{"compound": "trigonal VTaCN", "space_group": "P31m", "method": "PET-OMAD-S (machine-learned potential)", "isotropic shear modulus μ (Hill approximation) [GPa]": 181.1, "isotropic Young's modulus in the Voigt–Reuss–Hill (VRH) scheme [GPa]": 450.0, "C11 [GPa]": 509.4, "C12 [GPa]": 152.6, "C13 [GPa]": 154.7, "C33 [GPa]": 702.7}
{"compound": "CdZnGa4O8", "space_group": "F-43m", "method": "GFN1-xTB (tight binding)", "isotropic shear modulus μ (Hill approximation) [GPa]": 30.36, "isotropic Young's modulus in the Voigt–Reuss–Hill (VRH) scheme [GPa]": 81.60, "C11 [GPa]": 111.9, "C12 [GPa]": 74.69, "C44 [GPa]": 42.18, "polycrystalline Poisson's ratio ν (Hill average)": 0.344}
{"compound": "monoclinic NbLa2CaO6", "space_group": "P21/c", "method": "MACE-MPA-0 (machine-learned potential)", "isotropic shear modulus μ (Hill approximation) [GPa]": 44.12, "isotropic Young's modulus in the Voigt–Reuss–Hill (VRH) scheme [GPa]": 118.7}
{"compound": "tetragonal Pb2AuZr", "space_group": "P4/nmm", "method": "EAM (force field)", "remark": "doubtful: it relaxed to a cell whose proportions differ from the given one's by over 8%", "isotropic shear modulus μ (Hill approximation) [GPa]": 11.18, "isotropic Young's modulus in the Voigt–Reuss–Hill (VRH) scheme [GPa]": 31.35, "C11 [GPa]": 69.67, "C12 [GPa]": 49.92, "C13 [GPa]": 48.93, "C33 [GPa]": 53.26}
{"compound": "Cu3Au-type Pt3Ni", "method": "PET-OMat-S (machine-learned potential)", "isotropic shear modulus μ (Hill approximation) [GPa]": 74.72, "isotropic Young's modulus in the Voigt–Reuss–Hill (VRH) scheme [GPa]": 201.7, "C11 [GPa]": 295.4, "C12 [GPa]": 188.0, "C44 [GPa]": 93.19, "polycrystalline Poisson's ratio ν (Hill average)": 0.350}
{"compound": "InGa2Sb3", "space_group": "P3m1", "method": "PET-OMat-S (machine-learned potential)", "isotropic shear modulus μ (Hill approximation) [GPa]": 22.44, "isotropic Young's modulus in the Voigt–Reuss–Hill (VRH) scheme [GPa]": 56.71, "C11 [GPa]": 71.30, "C12 [GPa]": 28.63, "C13 [GPa]": 18.10, "C33 [GPa]": 87.71}
{"compound": "cubic ordered Mg0.75Zn0.25O", "space_group": "Pm-3m", "method": "SevenNet-0 (machine-learned potential)", "isotropic shear modulus μ (Hill approximation) [GPa]": 81.50, "isotropic Young's modulus in the Voigt–Reuss–Hill (VRH) scheme [GPa]": 206.8, "C11 [GPa]": 234.8, "C12 [GPa]": 106.4, "C44 [GPa]": 95.60, "polycrystalline Poisson's ratio ν (Hill average)": 0.269}
{"compound": "Ti4V3N7", "space_group": "C2/m", "method": "PET-OMAD-S (machine-learned potential)", "isotropic shear modulus μ (Hill approximation) [GPa]": 144.6, "isotropic Young's modulus in the Voigt–Reuss–Hill (VRH) scheme [GPa]": 368.6, "polycrystalline Poisson's ratio ν (Hill average)": 0.275, "longitudinal wave velocity of the polycrystalline aggregate [km/s]": 8.907, "transverse acoustic velocity vT in polycrystalline form [km/s]": 4.962, "elastic-constant Debye temperature TD [K]": 792.7}
{"compound": "Ru3Co3Al2", "space_group": "P-6m2", "method": "SevenNet-l3i5 (machine-learned potential)", "isotropic shear modulus μ (Hill approximation) [GPa]": 34.07, "isotropic Young's modulus in the Voigt–Reuss–Hill (VRH) scheme [GPa]": 96.99, "C11 [GPa]": 273.4, "C12 [GPa]": 236.6, "C13 [GPa]": 147.5, "C33 [GPa]": 298.4}
{"compound": "monoclinic Al3Ga2InP6", "space_group": "Cm", "method": "SevenNet-l3i5 (machine-learned potential)", "isotropic shear modulus μ (Hill approximation) [GPa]": 38.73, "isotropic Young's modulus in the Voigt–Reuss–Hill (VRH) scheme [GPa]": 98.75}
{"compound": "orthorhombic ordered Ge0.3Si0.7", "space_group": "Imm2", "method": "PET-OMAD-S (machine-learned potential)", "isotropic shear modulus μ (Hill approximation) [GPa]": 47.28, "isotropic Young's modulus in the Voigt–Reuss–Hill (VRH) scheme [GPa]": 118.8, "polycrystalline Poisson's ratio ν (Hill average)": 0.256, "empirical-model Hv [GPa]": 7.139, "longitudinal wave velocity of the polycrystalline aggregate [km/s]": 6.586, "transverse acoustic velocity vT in polycrystalline form [km/s]": 3.772}
{"compound": "YP", "space_group": "F-43m", "method": "DFT (PBE)", "isotropic shear modulus μ (Hill approximation) [GPa]": 8.48, "isotropic Young's modulus in the Voigt–Reuss–Hill (VRH) scheme [GPa]": 24.22, "total energy with respect to the NaCl-type structure [meV atom⁻¹]": 544.4, "polycrystalline Poisson's ratio ν (Hill average)": 0.428, "longitudinal wave velocity of the polycrystalline aggregate [km/s]": 4.581}